* NiMoP$_2$ (P$\bar{3}$m1), ε$_{biax}$ = +1.6% in the (0001) plane, all other strains zero: PBEsol mean distance to the nearest neighbour 2.337 Å, shortest distance from Ni to its first shell of neighbours 2.287 Å, longest distance from Ni to its first shell of neighbours 2.287 Å